Simulation summary

orthorhombic YMg₂Pd (space group No. 63), (010) face, terminated by Y over 2 Mg
functional: DFT (r2SCAN)
work function: 3.00 eV

tetragonal CeCo₂Si₂ (space group No. 139), (103) face, terminated by Co over Si
functional: DFT (r2SCAN)
work function: 3.80 eV

La2Rh2Ga (space group Cmce), (001) surface, ending in La over 2 Rh
functional: DFT (r2SCAN)
work function: 2.38 eV

hexagonal hafnium (space group No. 194), (0001) face, terminated by Hf over Hf
functional: DFT (r2SCAN)
work function: 4.45 eV
experiment: Hf (β, Im-3m): work function 3.53 eV

orthorhombic La₂CoC (space group No. 71), (001) face, terminated by La over CoC
functional: r2SCAN+rVV10
work function: 3.10 eV

orthorhombic Y₂CuGe₆ (space group No. 38), (001) face, terminated by 2 Ge over 2 Ge and Cu
functional: DFT (r2SCAN)
work function: 4.41 eV

B2 HfRu (space group No. 221), (111) face, terminated by Hf over Ru
functional: DFT (r2SCAN)
work function: 3.16 eV

tetragonal La₅Cu₄AuAl₁₅ (space group No. 107), (101) face, terminated by Al over Au
functional: DFT (r2SCAN)
work function: 4.08 eV

hexagonal Zr₆CuAs₂ (space group No. 189), (0001) face, terminated by Zr₃As₂ over Zr₃Cu
functional: DFT (r2SCAN)
work function: 3.39 eV

cubic Co₂CrAl (space group No. 225), (110) face, terminated by Co₂CrAl over Co₂CrAl
functional: DFT (r2SCAN)
work function: 4.70 eV

orthorhombic CaNiGe₂ (space group No. 63), (010) face, terminated by Ge over Ca
functional: DFT (r2SCAN)
work function: 4.25 eV

monoclinic NiSi₃P₃ (space group No. 4), (100) face, terminated by SiP over Si
functional: DFT (r2SCAN)
work function: 5.20 eV

Pt2Ga3 (space group P-3m1), (10-10) surface, ending in PtGa over PtGa
functional: DFT (r2SCAN)
work function: 4.62 eV

Ca5Pt3 (space group I4/mcm), (110) surface, ending in half a plane of Ca over Ca2Pt2
functional: DFT (r2SCAN)
work function: 2.72 eV

orthorhombic NiSi₂P₃ (space group No. 44), (010) face, terminated by SiP over NiP
functional: DFT (r2SCAN)
work function: 5.60 eV

orthorhombic YFe₄Si (space group No. 65), (010) face, terminated by Fe over 2 Fe
functional: DFT (r2SCAN)
work function: 4.12 eV